Compound & Symmetry & System & Functional & Density of states within about 0.2 eV of the Fermi energy [states/eV per atom] & Electron spin polarization in an energy window around E$_{F}$ [%] & Largest local spin magnetic moment μ$_{spin}$ [μ_B] & MAE (positive for easy axis) [meV atom⁻¹] & Magneto-crystalline anisotropy energy (MAE) per volume (positive values favour an easy axis) [MJ/m³] & Orbital magnetic moment of the most magnetic element [μ_B] \\
\hline
TiMnTe$_{4}$ & P$\bar{3}$m1 & under biaxial strain of +3% in the (0001) plane & BEEF-vdW & 0.637 & 28.32 & 3.315 & 0.345 & 1.915 & 0.077 \\